compound & symmetry & method & remark & energy of mixing from CaGe2O5 and BaGe2O5 in the P-1 structure [meV/atom] \\
\hline
CaBaGe₄O₁₀ & P1 & hybrid DFT (HSE06) & doubtful: it includes the strain energy of another functional's geometry & 8.527 \\